tetragonal Ti4NbCo5 intermetallic in P4/mmm, tetragonal
functional: r2SCAN
3d-projected electron count per Ti site in the occupied bands: 2.9
DOS-weighted average of E − EF over occupied Ti 3d states: -2.33 eV
4d-projected electron count per Nb site in the occupied bands: 4.4
DOS-weighted average of E − EF over occupied Nb 4d states: -2.49 eV
3d-projected electron count per Co site in the occupied bands: 7.7
DOS-weighted average of E − EF over occupied Co 3d states: -2.65 eV

orthorhombic strontium aluminum fluoride Sr5Al2F16 in Ccce, orthorhombic
functional: r2SCAN shifted to the HSE06 gap
E_onset (direct absorption, α = 1/μm): 9.46 eV
calculated optical absorption onset relative to Eg: 0.17 eV
E_onset (direct absorption, α = 10/μm): 10.35 eV
optical absorption coefficient for vertical transitions at a wavelength of 589 nm: 0.00 per μm
ideal solar cell efficiency for a 0.5 μm thick absorber with direct absorption only: 0.0 %